Computed values

Mg substituting for Bi (site 2 of 2) in SrBi2O4 (space group C2/m) (1 in 8) was studied in HSE06+D3(BJ) (remark: doubtful), where its computed width of the largest electronic gap close to EF equals 2.118 eV.
The (110) surface of W5Mo (space group C2/m) (9.0 Å film) was studied in DFT-HSE06, where its computed band gap equals 0.00 eV.
Within DFT-HSE06, ordered Hf0.5Ti0.5N (space group P63/mmc) is found to have a computed band gap of 0.00 eV.
Within r2SCAN+rVV10, Ge2ZnO2Br2 (space group P-1) is found to have an a-axis length of 3.534 Å, a lattice parameter b of 6.087 Å, a c-axis lattice parameter of 6.798 Å, a ρ of 5.097 g/cc, an average nearest-neighbor distance of 2.154 Å and a mean bond length at the Br site for 2-fold coordination of 2.598 Å.
Within PET-OMAD-S (machine-learned potential), La2Pd4As3Te (space group P-4m2) (remark: doubtful: it relaxed to a cell whose proportions differ from the given one's by over 8%) is found to have a Hill shear modulus of 22.67 GPa, a Hill Young's modulus EH of 63.56 GPa, an elastic tensor component C11 of 123.9 GPa, an elastic tensor component C12 of 105.5 GPa, an elastic tensor component C13 of 90.39 GPa and an elastic tensor component C33 of 148.8 GPa.
Within DFT-HSE06, a neutral aluminum vacancy in CuInAl4O8 (space group F-43m) (28 atoms/cell) is found to have a computed E_gap (HOMO-LUMO) of 0.000 eV, a net spin magnetisation per cell of 3 Bohr magnetons and a largest local spin magnetic moment μ_spin of 0.837 Bohr magnetons.
A neutral oxygen vacancy (next to 1 Al) in Y3AlO6 (space group R-3) (40 atoms/cell) was studied in HISS, where its computed width of the largest electronic gap close to EF equals 3.989 eV and its computed E_gap (HOMO-LUMO) equals 2.704 eV.
Within HISS, the (11-20) surface of MgPb3S4 (space group R-3m) (6.1 Å film) is found to have a computed lowest direct bandgap of 1.040 eV.
Within DD-RSH-CAM, a tantalum substitutional on yttrium (site 2 of 2) in h-YInO3 (1 of 6 replaced) is found to have a computed E_gap (HOMO-LUMO) of 0.000 eV.
Ta2VRu5 (space group Pbam) was studied in DFT-HSE06, where its near-Fermi-level density of states (DOS, window half-width ≈ 0.4 eV) equals 0.316 states/eV per atom.
Within MS-PBEl, the (001) surface plane of RuRh2 (space group I4/mmm) (5.7 Å thick) is found to have a near-Fermi-level density of states (DOS, window half-width ≈ 0.2 eV) of 1.261 states/eV per atom.
Within DFT-HSE06, CaCuBi (space group Pnma) (remark: doubtful: it relaxed to a cell whose proportions differ from the given one's by over 8%) is found to have a computed E_gap (HOMO-LUMO) of 0.076 eV.
Within r2SCAN+SOC, TiCuAgF8 (space group P3m1) is found to have a near-Fermi-level density of states (DOS, window half-width ≈ 0.4 eV) of 0.154 states/eV per atom, a largest local spin magnetic moment μ_spin of 0.823 Bohr magnetons and a maximum absolute local orbital moment of 0.004 Bohr magnetons.
The (001) surface of Cs3H2F (space group Immm) (13.0 Å film) was studied in SCAN+rVV10, where its electron affinity χ equals 0.50 eV.
A fluorine substitutional on oxygen (site 14 of 15) in Magnéli phase Ti8O15 (1 of 30 replaced) was studied in MS0, where its near-Fermi-level density of states (DOS, window half-width ≈ 0.4 eV) equals 0.322 states/eV per atom, its spin polarization around the Fermi energy equals 56.97 %, its net spin magnetisation per cell equals 5 Bohr magnetons and its largest local spin magnetic moment μ_spin equals 0.627 Bohr magnetons.
Rh4Sn3Sb (space group Pm) was studied in DFT-PBEsol, where its near-Fermi-level density of states (DOS, window half-width ≈ 0.4 eV) equals 0.446 states/eV per atom.
Within r2SCAN+rVV10, ScZnIn2 (space group Cmcm) is found to have an atomic volume of 20.1 Å3/atom.
Within TASK, BiSb3S2Te4 (space group Pm) (remark: doubtful) is found to have a hole effective mass (harmonic mean over directions) of 0.173 m0.
The (110) surface plane of TaCuZn2 (space group P4mm) (5.9 Å thick) was studied in mBEEF (remark: doubtful: it includes the strain energy of another functional's geometry), where its surface energy σ equals 1.76 J m⁻².
Within rSCAN, ScAsO3 (space group R3m) is found to have an atomic volume of 14.4 Å3/atom.
A two-dimensional crystal of ZrSSe (space group Pmn21) (1-layer slab) was studied in r2SCAN+D3(BJ), where its computed band gap equals 1.09 eV. Measurements on ZrSSe (P-3m1) find a band gap of 1.46 eV (single crystal, n-type, approximate).
Within DFT-PBEsol, Cd2Zn3Se2Te3 (space group Cm) is found to have a lowest zone-center optical phonon frequency (negative if imaginary) of 39.67 1/cm.
A zirconium substitutional on bismuth in Bi2Al4O9 (space group Pbam) (1 of 4 replaced) was studied in SOGGA, where its net spin magnetisation per cell equals 0.912 Bohr magnetons and its largest local spin magnetic moment μ_spin equals 0.301 Bohr magnetons.
Within DFT-r2SCAN, FeCo4Ni8 (space group C2/m) is found to have a net magnetic moment μ of 1.21 Bohr magnetons per atom.